formula & symmetry & theory & remark & result \\
\hline
PrNdZn2Sb2O2 & P4mm & DFT-r2SCAN & 4f levels left out & ΔE$_{hull}$ 0.0 meV atom⁻¹; ρ$_{calc}$ 6.84 g/cm³; formation energy with SOC -1.832 eV atom⁻¹ \\
trigonal Cs$_2$Y$_2$Te$_3$Se & P3m1, No. 156 & r²SCAN+rVV10 & - & avg. Bader vol. (Cs) 39.0 Å3; avg. Bader vol. (Y) 16.4 Å3; avg. Bader vol. (Te) 48.0 Å3; avg. Bader vol. (Se) 40.6 Å3 \\
C4H6CuN3 & I-42d & r²SCAN+rVV10 & - & per-atom electron population of the occupied H(1s) states 0.6; occupied H 1s band centre relative to the VBM -6.82 eV \\
Sr3Mg7In4 & C2/m & DFT-r2SCAN & - & formation energy from the elements -0.31 eV atom⁻¹ \\